When the (10-11) surface plane of rhombohedral Ta<sub>7</sub>V<sub>6</sub> (R-3m) (film 8.6 angstroms in thickness) is calculated with HSE06, the electronic DOS in a window of about ±0.2 eV centered on the Fermi energy is 0.756 states/eV per atom.